DFT results

We ran DFT-r2SCAN on tetragonal Ti3VCo4 in P4/mmm and found that its log moment slope with log volume is 1.60 and its hydrostatic bulk modulus is 172 GPa. When triclinic LaFeGe2 in P-1 is calculated with DFT-r2SCAN, the log moment slope with log volume is 1.01 and the hydrostatic bulk modulus is 84.4 GPa. We ran DFT-r2SCAN on monoclinic SrCuVSe3 in P21/m and found that its log moment slope with log volume is 0.62 and its hydrostatic bulk modulus is 53.6 GPa. When orthorhombic CoAuSnSe3 in Cmcm is calculated with DFT-r2SCAN, the log moment slope with log volume is 0.22 and the hydrostatic bulk modulus is 55.9 GPa. We ran DFT-r2SCAN on orthorhombic YGe in Cmcm and found that its log moment slope with log volume is 2.37 and its hydrostatic bulk modulus is 81.8 GPa. When rhombohedral MnTiF6·6H2O in R-3 is calculated with r2SCAN+U+rVV10, the log moment slope with log volume is 0.00 and the hydrostatic bulk modulus is 7.8 GPa. We ran r2SCAN+rVV10 on monoclinic MnVTe3 in P21/m and found that its log moment slope with log volume is 0.42 and its hydrostatic bulk modulus is 46.9 GPa. When rhombohedral CaZr2Zn9 in R-3m is calculated with DFT-r2SCAN, the log moment slope with log volume is 0.73 and the hydrostatic bulk modulus is 92.4 GPa.